Computed values

Within r²SCAN, tetragonal Cd2GeS4 [I-42m] is found to have a hole effective mass (harmonic mean over directions) of 0.871 m0, an isotropic shear modulus μ (Hill approximation) of 14.23 GPa, a Young's modulus (Voigt–Reuss–Hill average) of 37.55 GPa, a C11 of 49.13 GPa and a C12 of 22.45 GPa.

monoclinic MoTaY2CSi2 [Cm] was studied in PET-OMat-S (machine-learned potential), where its V/N equals 18.1 A^3/atom.